Calculated properties

At the r2SCAN level, tetragonal YCr4Fe8 in I4/mmm, No. 139 shows a magnetisation μ_0M of 1.07 T and a spin polarization at E_F of 19 %. According to r2SCAN+rVV10, monoclinic K5LiBr6 in C2/m, No. 12 has an avg. Bader charge (K) of 0.83 e, an avg. Bader charge (Li) of 0.93 e and an avg. Bader charge (Br) of -0.85 e. According to r2SCAN, orthorhombic Mg3Au3Ga8 in Immm, No. 71 has a ⟨V_Bader⟩(Mg) of 7.2 Å3, a ⟨V_Bader⟩(Au) of 23.6 Å3 and a ⟨V_Bader⟩(Ga) of 20.0 Å3. At the r2SCAN level, orthorhombic K2ZrH6 in Ama2, No. 40 shows a pressure derivative of the band gap of -15.1 meV/GPa, a calculated band gap volume deformation potential of 0.52 eV, a calculated direct band gap deformation potential ∂E_g,dir/∂ln V of 0.68 eV and a modulus of hydrostatic compression of 34.3 GPa.